crystal; space group; case; method; remark; result
monoclinic AlGa5Sb6; Pm; neutral Sb-site vacancy (V_Sb) (site 6 of 6), supercell size: 24 atoms; r2SCAN; -; "average displacement of first-nearest-neighbor atoms away from the defect site -0.117 Å; maximum host-atom displacement 0.603 Å"
trigonal In4P3As; P3m1; Sn replacing In (Sn_In) (site 4 of 8), on 1 of 24 sublattice sites; r²SCAN+D3(BJ)-ATM; doubtful; "cell spin magnetic moment 0.470 Bohr magnetons; largest local magnetic moment (spin contribution) 0.068 Bohr magnetons"
hexagonal Mo3Cs2As3; P-6m2; -; OFR2; -; density of states N(E) averaged over approximately EF ± 0.4 eV 0.559 states/eV per atom
trigonal Ge2As2Te5; P-3m1; Re replacing Ge (Re_Ge), 25% Re-doped; HSE06; doubtful: the moment doesn't fit the electron count, so bands are partly filled on this k-mesh; "computed energy separation between the highest filled and lowest empty states 0.000 eV; cell spin magnetic moment 1.888 Bohr magnetons; largest local magnetic moment (spin contribution) 1.878 Bohr magnetons"